Crystal	Symmetry	Case	Functional	Result
ordered Hf$_{0.5}$Zr$_{0.5}$S$_2$	No. 164	neutral S-site vacancy (next to 3 Hf), supercell size: 24 atoms	PBE+D3(BJ)	mean outward displacement of first-shell atoms from the defect site 0.062 angstrom; largest host-atom relaxation distance 0.063 angstrom
In2Ga2SbAs3	R3m	neutral Ga-on-As antisite (next to 3 Ga and 1 In), 32-atom cell	DFT-r2SCAN	mean outward displacement of first-shell atoms from the defect site -0.066 angstrom; largest host-atom relaxation distance 0.125 angstrom
MgZnGeO4	Imma	neutral Ge vacancy, 28-atom cell	DFT-PBEsol	mean outward displacement of first-shell atoms from the defect site 0.276 angstrom; largest host-atom relaxation distance 0.308 angstrom
Ga$_6$P$_3$Sb$_2$As	No. 1	neutral As antisite on the Sb site, supercell size: 48 atoms	DFT-r2SCAN	mean outward displacement of first-shell atoms from the defect site -0.131 angstrom; largest host-atom relaxation distance 0.138 angstrom
WSTe	P-6m2	neutral S vacancy, 24-atom cell	PBE+D3(BJ)	mean outward displacement of first-shell atoms from the defect site -0.019 angstrom; largest host-atom relaxation distance 0.041 angstrom
TiCoGe$_2$Si$_2$	No. 160	neutral Co antisite on the Ti site, supercell size: 24 atoms	DFT-PBE	mean outward displacement of first-shell atoms from the defect site -0.040 angstrom; largest host-atom relaxation distance 0.116 angstrom
ordered In$_{0.5}$Al$_{1.5}$O$_3$	No. 146	neutral Al-site vacancy (site 2 of 3), supercell size: 40 atoms	DFT-r2SCAN	mean outward displacement of first-shell atoms from the defect site 0.205 angstrom; largest host-atom relaxation distance 0.307 angstrom
ordered MnTe$_{0.5}$Se$_{0.5}$	No. 166	neutral Se antisite on the Mn site, supercell size: 28 atoms	DFT-PBEsol	mean outward displacement of first-shell atoms from the defect site 0.510 angstrom; largest host-atom relaxation distance 0.741 angstrom
ordered Si$_{0.5}$Ge$_{0.25}$Sn$_{0.25}$	No. 160	neutral Sn antisite on the Ge site, supercell size: 52 atoms	DFT-PBE	mean outward displacement of first-shell atoms from the defect site 0.140 angstrom; largest host-atom relaxation distance 0.142 angstrom
Al$_3$V$_3$C$_4$O$_4$	No. 6	neutral O-site vacancy (next to 3 V), supercell size: 28 atoms	DFT-PBE	mean outward displacement of first-shell atoms from the defect site -0.075 angstrom; largest host-atom relaxation distance 0.110 angstrom
HfGeO4	I41/a	neutral Ge vacancy, 24-atom cell	DFT-PBE	mean outward displacement of first-shell atoms from the defect site 0.186 angstrom; largest host-atom relaxation distance 0.199 angstrom
GaAl3Sb2As2	Amm2	neutral As-on-Al antisite (site 2 of 2), 32-atom cell	DFT-PBEsol	mean outward displacement of first-shell atoms from the defect site 0.104 angstrom; largest host-atom relaxation distance 0.160 angstrom
8H-ZnS	-	neutral S-site vacancy (site 3 of 4), supercell size: 48 atoms	DFT-PBEsol	mean outward displacement of first-shell atoms from the defect site -0.287 angstrom; largest host-atom relaxation distance 0.553 angstrom
TiSiO$_4$	No. 65	neutral Si antisite on the Ti site, -2% biaxial strain in the (001) plane of the ordered structure, 24-atom supercell	DFT-PBE	mean outward displacement of first-shell atoms from the defect site -0.106 angstrom; largest host-atom relaxation distance 0.137 angstrom
ordered K$_2$NaAlAs$_{1.5}$P$_{0.5}$	No. 1	neutral As antisite on the Al site, supercell size: 24 atoms	DFT-PBE	mean outward displacement of first-shell atoms from the defect site 0.123 angstrom; largest host-atom relaxation distance 0.153 angstrom
TiIrO4	P-421m	neutral O vacancy (next to 1 Ir and 2 Ti), 24-atom cell	DFT-r2SCAN	mean outward displacement of first-shell atoms from the defect site 0.219 angstrom; largest host-atom relaxation distance 0.343 angstrom
Ba$_5$Si$_3$	No. 130	neutral Si-site vacancy (next to 9 Ba), supercell size: 32 atoms	DFT-r2SCAN	mean outward displacement of first-shell atoms from the defect site 0.116 angstrom; largest host-atom relaxation distance 0.138 angstrom
ZrTaSe$_2$Te$_2$	No. 10	neutral Zr-site vacancy, supercell size: 24 atoms	DFT-PBEsol	mean outward displacement of first-shell atoms from the defect site -0.141 angstrom; largest host-atom relaxation distance 0.232 angstrom
NbW$_2$	No. 139	neutral Nb-site vacancy, 27-atom supercell at -1.6% (001) epitaxial strain	DFT-PBE	mean outward displacement of first-shell atoms from the defect site -0.029 angstrom; largest host-atom relaxation distance 0.034 angstrom
NbWO4	P-6m2	neutral O vacancy (next to 3 W), 24-atom cell	PBE+D3(BJ)	mean outward displacement of first-shell atoms from the defect site -0.014 angstrom; largest host-atom relaxation distance 0.042 angstrom
chalcopyrite ZnGeP2	I-42d	neutral Zn-on-Ge antisite, 32-atom cell	DFT-r2SCAN	mean outward displacement of first-shell atoms from the defect site 0.016 angstrom; largest host-atom relaxation distance 0.062 angstrom
ordered Ge$_{0.5}$Si$_{0.5}$O$_2$	No. 47	neutral Si-site vacancy (site 1 of 2), supercell size: 36 atoms	DFT-PBEsol	mean outward displacement of first-shell atoms from the defect site 0.143 angstrom; largest host-atom relaxation distance 0.204 angstrom
chalcopyrite MgSiN$_2$	-	neutral Si-site vacancy, supercell size: 32 atoms	DFT-PBEsol	mean outward displacement of first-shell atoms from the defect site 0.333 angstrom; largest host-atom relaxation distance 0.340 angstrom
H$_2$CoO$_2$	No. 12	neutral H-site vacancy, supercell size: 30 atoms	rVV10	mean outward displacement of first-shell atoms from the defect site 0.107 angstrom
Pb$_4$SnSe$_5$	No. 12	neutral Se-site vacancy (site 1 of 3), supercell size: 30 atoms	DFT-PBEsol	mean outward displacement of first-shell atoms from the defect site -0.083 angstrom; largest host-atom relaxation distance 0.152 angstrom
Hf2SnGeO8	Immm	neutral O vacancy (next to 1 Ge, 1 Hf and 1 Sn), 36-atom cell	DFT-r2SCAN	mean outward displacement of first-shell atoms from the defect site 0.002 angstrom; largest host-atom relaxation distance 0.624 angstrom
Ta$_2$Nb$_4$C$_3$	No. 12	neutral Ta antisite on the Nb site (site 1 of 2), supercell size: 27 atoms	DFT-PBEsol	mean outward displacement of first-shell atoms from the defect site -0.006 angstrom; largest host-atom relaxation distance 0.006 angstrom
LiRuIn2	Fm-3m	neutral Li vacancy, 32-atom cell	DFT-PBEsol	mean outward displacement of first-shell atoms from the defect site -0.107 angstrom; largest host-atom relaxation distance 0.107 angstrom
InGaAl2O6	Cm	neutral Al vacancy (6-fold site), 30-atom cell	DFT-PBEsol	mean outward displacement of first-shell atoms from the defect site 0.311 angstrom; largest host-atom relaxation distance 0.479 angstrom
ordered Sc$_{0.5}$Al$_{0.5}$N	No. 123	neutral N-site vacancy (next to 4 Al and 2 Sc), supercell size: 32 atoms	DFT-r2SCAN	mean outward displacement of first-shell atoms from the defect site 0.070 angstrom; largest host-atom relaxation distance 0.241 angstrom
Bi$_2$Se	No. 164	neutral Bi-site vacancy (site 2 of 4), supercell size: 36 atoms	DFT-r2SCAN	mean outward displacement of first-shell atoms from the defect site 0.157 angstrom; largest host-atom relaxation distance 1.282 angstrom
NiCu$_2$	No. 139	neutral Ni-site vacancy, supercell size: 27 atoms	DFT-PBE	mean outward displacement of first-shell atoms from the defect site -0.020 angstrom; largest host-atom relaxation distance 0.049 angstrom